DFT results

According to BLYP, Ni3Pt4 in R3 (ISPIN = 1) (remark: doubtful: it includes the strain energy of another functional's geometry) has an E − E(FM start) of 101.0 meV per Ni atom.
According to LDA, magnesium thioaluminate in R-3m has a formation enthalpy of -1.32 eV atom⁻¹.